Formula & Space group & System & Functional & Result \\
\hline
Mg$_2$HfZr$_2$ & R-3m & (0001) face, slab: large & RPBE & OH adsorption energy (RPBE) -1.578 eV \\
Ba$_7$Bi$_3$O$_2$ & I4/mmm & (001) face & RPBE & OH adsorption energy (RPBE) -2.22 eV \\
NiAs-type AlAs & - & (11-22) face & RPBE & OH adsorption energy (RPBE) -1.16 eV; adsorption energy of atomic chlorine at the GGA-RPBE level -1.15 eV; ΔE(*Cl) − ΔE(*OH) (GGA-RPBE) 0.005 eV \\
In$_3$AsS$_2$ & Immm & (011) face & RPBE & OH adsorption energy (RPBE) 0.08 eV \\